Q: What does ωB97M-V/SMD//B3LYP-D4 give for the second transition state in the aqueous oxidation of the Ge-Si bond of GeF3-SiH3 (a cluster model of SiGe) by H2O2 (3 further explicit waters, etchant at 1 mol/L, multistep oxidation; at this point: Ge-O forms, O-O breaks and H transfer)?
A: The net atomic charge of the germanium centre from intrinsic atomic orbitals is 1.12 e, the partial charge on the leaving silicon from intrinsic atomic orbital analysis is 1.02 e and the Wiberg index of the developing Ge···O bond is 0.35.